Calculated properties

In3Ga9Al12Ge2As22 (space group P1, no. 1), closely spaced impurity pair
functional: DFT (PBEsol)
remark: doubtful: the reference from which the result counts may be unsound
energy of the pair relative to the two isolated defects: -0.348 eV

TaTi9Rh6 (space group P4/mmm, no. 123), middle impurity pair
functional: hybrid DFT (HSE06)
remark: doubtful: it includes the strain energy of another functional's geometry
energy of the pair relative to the two isolated defects: 0.074 eV

Tl5HgNb2S8 (space group C2, no. 5), closely spaced impurity pair
functional: DFT (LDA)
remark: doubtful: it includes the strain energy of another functional's geometry
energy of the pair relative to the two isolated defects: -0.667 eV

Cd9Se3Te5S (space group P3), far pair
functional: DFT (r2SCAN)
energy of the pair relative to the two isolated defects: -0.032 eV

Si10C9Br (space group P3m1, no. 156), middle impurity pair
functional: DFT (r2SCAN)
remark: doubtful: the reference from which the result counts may be unsound
energy of the pair relative to the two isolated defects: -0.715 eV

Y3Sc2AlPN5 (space group P1, no. 1), closely spaced impurity pair
functional: r2SCAN+D3(BJ)-ATM
remark: doubtful
energy of the pair relative to the two isolated defects: -0.753 eV

Fr5RbH2Cl4 (space group P3m1, no. 156), widely separated impurity pair
functional: r2SCANh
remark: doubtful: it includes the strain energy of another functional's geometry
energy of the pair relative to the two isolated defects: 0.029 eV

CoNi6Ge (space group P-6m2, no. 187), middle impurity pair
functional: hybrid DFT (HSE06)
remark: doubtful: it includes the strain energy of another functional's geometry
energy of the pair relative to the two isolated defects: 0.419 eV

Ta5MoIr6 (space group Amm2), far pair
functional: SCAN+rVV10
remark: doubtful: it includes the strain energy of another functional's geometry
energy of the pair relative to the two isolated defects: 0.090 eV

Y7AuO12 (space group C2/c, no. 15), widely separated impurity pair
functional: r2SCAN+D3(BJ)
remark: doubtful: it includes the strain energy of another functional's geometry
energy of the pair relative to the two isolated defects: 0.009 eV

SnPd7Te8 (space group P3m1, no. 156), closely spaced impurity pair
functional: MACE-MPA-0 (machine-learned potential)
energy of the pair relative to the two isolated defects: -0.053 eV

Mg5SbZn3S9 (space group P1), far pair
functional: SevenNet-0+D3(BJ) (machine-learned potential)
remark: doubtful: the cell, or its vacuum, may be too small for this result
energy of the pair relative to the two isolated defects: 0.280 eV

ZrMo3S7Cl (space group P1, no. 1), widely separated impurity pair
functional: optB88-vdW
remark: doubtful: it includes the strain energy of another functional's geometry
energy of the pair relative to the two isolated defects: 1.590 eV

Mg5CrSi6O18 (space group P-1, no. 2), middle impurity pair
functional: HSEsol
remark: doubtful: it includes the strain energy of another functional's geometry
energy of the pair relative to the two isolated defects: -0.046 eV

Li17CoO18 (space group Cm, no. 8), closely spaced impurity pair
functional: Hartree-Fock
remark: doubtful: it includes the strain energy of another functional's geometry
energy of the pair relative to the two isolated defects: -4.855 eV

Zn10S2TeSe7 (space group C2, no. 5), middle impurity pair
functional: Stillinger-Weber (force field)
remark: doubtful: the cell, or its vacuum, may be too small for this result
energy of the pair relative to the two isolated defects: -0.028 eV

IrPt5Pd4Si5 (space group C2, no. 5), closely spaced impurity pair
functional: MACE-MPA-0 (machine-learned potential)
remark: doubtful: the cells may differ in a second way, such as a distortion that only some of them made, so their differences needn't come from the stated change
energy of the pair relative to the two isolated defects: -0.010 eV

Zn8CdSe9 (space group Cm), middle pair
functional: Stillinger-Weber (force field)
energy of the pair relative to the two isolated defects: -0.025 eV

Rb6In5GeAs6 (space group C2/m, no. 12), closely spaced impurity pair
functional: SCAN+rVV10
remark: doubtful: it includes the strain energy of another functional's geometry
energy of the pair relative to the two isolated defects: -0.277 eV

Sc4InGaON5 (space group P1, no. 1), closely spaced impurity pair
functional: DFT (PBEsol)
energy of the pair relative to the two isolated defects: 0.436 eV

La3Co3Ni3As5P (space group Cmme, no. 67), closely spaced impurity pair
functional: hybrid DFT (HSE06)
remark: doubtful: it includes the strain energy of another functional's geometry
energy of the pair relative to the two isolated defects: -0.073 eV

Sn2Ge2BSi7 (space group P1, no. 1), middle impurity pair
functional: r2SCAN+SOC
remark: doubtful: it includes the strain energy of another functional's geometry
energy of the pair relative to the two isolated defects: 0.228 eV

InAlGa6Sb8 (space group Pm, no. 6), middle impurity pair
functional: PET-OMat-S (machine-learned potential)
energy of the pair relative to the two isolated defects: 0.002 eV

Fe8Co2Ni5Pt (space group C2/m), far pair
functional: EAM (force field)
remark: doubtful: it relaxed to a cell whose proportions differ from the given one's by over 8%
energy of the pair relative to the two isolated defects: -0.010 eV

Zr15C10N2O3 (space group P-1, no. 2), widely separated impurity pair
functional: DFT (r2SCAN)
remark: doubtful
energy of the pair relative to the two isolated defects: -0.049 eV

Hf3Ti3TeS5Se6 (space group P3, no. 143), widely separated impurity pair
functional: r2SCAN+D3(BJ)
remark: doubtful: the reference from which the result counts may be unsound
energy of the pair relative to the two isolated defects: -0.515 eV

Rh6Bi3Te8Se (space group P1, no. 1), middle impurity pair
functional: r2SCAN+SOC
remark: doubtful: it includes the strain energy of another functional's geometry
energy of the pair relative to the two isolated defects: 0.072 eV

Na3Sr3La3O2F16 (space group P1), far pair
functional: r2SCAN+D4
remark: doubtful: the reference from which the result counts may be unsound
energy of the pair relative to the two isolated defects: -0.034 eV

Hf2W10Mo9C21 (space group P-62m, no. 189), widely separated impurity pair
functional: PET-MAD-S 1.6 (machine-learned potential)
energy of the pair relative to the two isolated defects: 0.061 eV

Sr6Ga9Al13Zn2 (space group C2, no. 5), middle impurity pair
functional: hybrid DFT (HSE06)
remark: doubtful: it includes the strain energy of another functional's geometry
energy of the pair relative to the two isolated defects: 0.080 eV

Pt2Ni4Al5Ga (space group Imm2), middle pair
functional: hybrid DFT (HSE06)
remark: doubtful: it includes the strain energy of another functional's geometry
energy of the pair relative to the two isolated defects: 0.174 eV

Sc3Al3SiN5 (space group Cm, no. 8), widely separated impurity pair
functional: optB88-vdW
remark: doubtful: it includes the strain energy of another functional's geometry
energy of the pair relative to the two isolated defects: -1.694 eV